First-principles data

Task: estimate the r2SCAN meta-GGA result for orthorhombic YCuGa₂ (space group Cmmm).
Answer: ΔHf -0.6 eV per atom

Q: What does r2SCAN meta-GGA give for the (112) surface of SrAu2Ga2 (space group P4/nmm)?
A: The specific surface energy is 0.8 J m⁻².

Task: estimate the r2SCAN meta-GGA result for the (110) surface of AcIr2Zn4 (space group P42/mnm) (remark: on (110), next to Ir).
Answer: dissociative chemisorption energy of H₂ with fragments on neighbouring sites at the r²SCAN level -1.00 eV

Task: estimate the r2SCAN meta-GGA result for a cubic Bi₃Al₅O₁₂(100) slab (space group Ia3̄d).
Answer: specific surface energy 1.2 J m⁻²

Task: estimate the r2SCAN meta-GGA result for trigonal Tm₃Mg₂Al (space group P3̄m1).
Answer: density ρ 6.55 g/cm^3, energy above the convex hull of competing phases 8 meV atom⁻¹ and density of states at the Fermi energy 0.78 per eV per atom

Task: estimate the DFT (PBEsol) result for tetragonal TaPt₆Zn (space group P4/mmm).
Answer: modulus of rigidity 109 GPa and elastic modulus 288 GPa

Task: estimate the r2SCAN meta-GGA result for a filled beta-Mn-type Mo₃Ni₂N(310) slab (non-spin-polarized).
Answer: specific surface energy 2.9 J m⁻²

Task: estimate the r²SCAN+rVV10 result for triclinic H₁₄SiC₄N₂F₆ (space group P1̄).
Answer: ΔHf -1.1 eV per atom